First-principles data

- B2SeS (P63mc): DFT (r2SCAN) average electron effective mass 0.47 m_0
- NaRhH3 (Pm-3m): DFT (PBEsol) electrical resistivity at 300 K 1.5 μΩ·cm
- Sc16O21 (P-1): a learned potential, harmonic, on a structure that the potential relaxed and DFT didn't MLIP-predicted lowest ω_opt(Γ) (< 0 if imaginary) 96 cm^-1, highest zone-centre mode wavenumber from an ML force field neglecting LO/TO splitting 686 cm^-1, MLIP-predicted frequency of the softest cell-doubling mode (negative for an unstable mode) 50 cm^-1, frequency of the most unstable phonon mode with a machine-learned interatomic potential (negative, or 0 if all modes are stable) 0 cm^-1, maximum phonon frequency (machine-learning potential) 697 cm^-1, average phonon frequency from a machine-learning interatomic potential 374 cm^-1
- MgNiO2 (Fd-3m): r2SCAN+U highest magnetic moment on any atom 1.70 μ_B, saturation magnetisation μ_0M_s 0.63 T, energy change from FM to the most stable non-FM ordering 1.2 meV per magnetic atom